Calculated properties

HSE run on Pb2HfSnO6 (space group R3, rhombohedral) finished: theoretical energy band gap = 4.0 eV